[transition-state theory on optB88-vdW//r²SCAN+rVV10] amorphous SiO2 with 4.1 OH per nm², reaction O-H* + Hf(NMe2)4 → O-Hf(NMe2)3* + HNMe2 (Hf(NMe2)4 = tetrakis(dimethylamido)hafnium) at a full inhibitor layer of butyl(dimethylamino)dimethylsilane (bound by SiMe2(nBu)(NMe2) + H* → SiC6H15* + C2H7N; 2.1 per nm²), 1.45 nm² cell, gas at 10 Pa (remark: not checked against measurements; from a constrained structure, not a true saddle; one patch of a glass that a learned potential made; the slab has a lower form; the true top may be higher; with estimated vibrations): base-10 logarithm of the per-site net rate in s⁻¹ at 150 °C, assuming no competing reactions = -6.1, base-10 logarithm of the per-site net rate in s⁻¹ at 250 °C, assuming no competing reactions = -6.0, base-10 logarithm of the per-site net rate in s⁻¹ at 350 °C, assuming no competing reactions = -5.9